hexagonal TaWSe4 (space group P-6m2, hexagonal) by r2SCAN+rVV10 -> worst-axis resistivity scaling figure of merit ρ_0 × λ 373 ×10⁻¹⁶ Ω m², current spin polarization -7 %
orthorhombic ScPt (space group Cmcm, orthorhombic) by r2SCAN -> worst-axis resistivity scaling figure of merit ρ_0 × λ 19.8 ×10⁻¹⁶ Ω m²
orthorhombic Ca2Ag5Al5 (space group Amm2, orthorhombic) by r2SCAN -> worst-axis resistivity scaling figure of merit ρ_0 × λ 28.0 ×10⁻¹⁶ Ω m²
orthorhombic Sc2MgPd5 (space group Pbam, orthorhombic) by r2SCAN -> worst-axis resistivity scaling figure of merit ρ_0 × λ 61.0 ×10⁻¹⁶ Ω m²
CaPd4ZnAl2 (space group R-3m) by r2SCAN -> worst-axis resistivity scaling figure of merit ρ_0 × λ 18.7 ×10⁻¹⁶ Ω m²
monoclinic CuSeS (space group P2/m, monoclinic) by r2SCAN -> worst-axis resistivity scaling figure of merit ρ_0 × λ 16.7 ×10⁻¹⁶ Ω m²
orthorhombic TiAuB (space group Cmcm, orthorhombic) by r2SCAN -> worst-axis resistivity scaling figure of merit ρ_0 × λ 38.5 ×10⁻¹⁶ Ω m²
monoclinic Ca2MgTcO6 (space group P2_1/c, monoclinic) by r2SCAN -> worst-axis resistivity scaling figure of merit ρ_0 × λ 234 ×10⁻¹⁶ Ω m², current spin polarization 100 %
tetragonal Ba2IrPdN (space group P4/mmm, tetragonal) by r2SCAN+rVV10 -> worst-axis resistivity scaling figure of merit ρ_0 × λ 118 ×10⁻¹⁶ Ω m²
YNi2IrB (space group P4/mmm) by r2SCAN -> worst-axis resistivity scaling figure of merit ρ_0 × λ 20.7 ×10⁻¹⁶ Ω m²
orthorhombic LaAg7Ga5 (space group Imm2, orthorhombic) by r2SCAN -> worst-axis resistivity scaling figure of merit ρ_0 × λ 23.0 ×10⁻¹⁶ Ω m²
trigonal SrAlIrO6 (space group P312, trigonal) by r2SCAN -> worst-axis resistivity scaling figure of merit ρ_0 × λ 296 ×10⁻¹⁶ Ω m²
rhombohedral Hf3Fe8Al (space group R3m, rhombohedral) by r2SCAN -> worst-axis resistivity scaling figure of merit ρ_0 × λ 25.7 ×10⁻¹⁶ Ω m², current spin polarization 37 %
orthorhombic Mg2Pd3Cu3 (space group Pmmm, orthorhombic) by r2SCAN -> worst-axis resistivity scaling figure of merit ρ_0 × λ 16.4 ×10⁻¹⁶ Ω m²
La4Ni3Bi8 (space group P-4m2) by r2SCAN+rVV10 -> worst-axis resistivity scaling figure of merit ρ_0 × λ 195 ×10⁻¹⁶ Ω m²
orthorhombic Mg2TiRh3 (space group Cmmm, orthorhombic) by r2SCAN -> worst-axis resistivity scaling figure of merit ρ_0 × λ 16.0 ×10⁻¹⁶ Ω m²
tetragonal RuPdPt2 (space group P4/mmm, tetragonal) by r2SCAN -> worst-axis resistivity scaling figure of merit ρ_0 × λ 8.40 ×10⁻¹⁶ Ω m²
tetragonal Mn4Co5Zn (space group P4/mmm, tetragonal) by r2SCAN -> worst-axis resistivity scaling figure of merit ρ_0 × λ 220 ×10⁻¹⁶ Ω m²
SrRu2Sn3 (space group Cmcm) by r2SCAN -> worst-axis resistivity scaling figure of merit ρ_0 × λ 23.1 ×10⁻¹⁶ Ω m²
orthorhombic CaNi2GeN (space group Cmcm, orthorhombic) by r2SCAN -> worst-axis resistivity scaling figure of merit ρ_0 × λ 22.1 ×10⁻¹⁶ Ω m², current spin polarization 39 %
Ta2Nb3In (space group P4/mmm) by r2SCAN -> worst-axis resistivity scaling figure of merit ρ_0 × λ 18.2 ×10⁻¹⁶ Ω m²
rhombohedral CaSc2Pd4Zn (space group R-3m, rhombohedral) by r2SCAN -> worst-axis resistivity scaling figure of merit ρ_0 × λ 13.7 ×10⁻¹⁶ Ω m²
tetragonal CaLaRu2Si2 (space group P4mm, tetragonal) by r2SCAN -> worst-axis resistivity scaling figure of merit ρ_0 × λ 22.5 ×10⁻¹⁶ Ω m²
La3Tl5 (space group Cmcm) by r2SCAN -> worst-axis resistivity scaling figure of merit ρ_0 × λ 36.5 ×10⁻¹⁶ Ω m²
hexagonal Yb5Ge3 (space group P6_3/mcm, hexagonal) by r2SCAN -> worst-axis resistivity scaling figure of merit ρ_0 × λ 76.0 ×10⁻¹⁶ Ω m², current spin polarization 53 %
orthorhombic CoNi2Pt (space group Pmm2, orthorhombic) by r2SCAN -> worst-axis resistivity scaling figure of merit ρ_0 × λ 9.10 ×10⁻¹⁶ Ω m², current spin polarization 46 %
trigonal CsFeIrO6 (space group P312, trigonal) by r2SCAN+U -> worst-axis resistivity scaling figure of merit ρ_0 × λ 460 ×10⁻¹⁶ Ω m²
tetragonal Mg3AgAu12 (space group P4/mmm, tetragonal) by r2SCAN -> worst-axis resistivity scaling figure of merit ρ_0 × λ 10.9 ×10⁻¹⁶ Ω m²
Nb7Pt (space group R-3m) by r2SCAN -> worst-axis resistivity scaling figure of merit ρ_0 × λ 11.4 ×10⁻¹⁶ Ω m²
hexagonal NbV2B6 (space group P6/mmm, hexagonal) by r2SCAN -> worst-axis resistivity scaling figure of merit ρ_0 × λ 8.85 ×10⁻¹⁶ Ω m²
hexagonal Zr4AlC2P (space group P-6m2, hexagonal) by r2SCAN -> worst-axis resistivity scaling figure of merit ρ_0 × λ 107 ×10⁻¹⁶ Ω m²
tetragonal TiNi3Pt4 (space group I4/mmm, tetragonal) by r2SCAN -> worst-axis resistivity scaling figure of merit ρ_0 × λ 18.4 ×10⁻¹⁶ Ω m², current spin polarization 3 %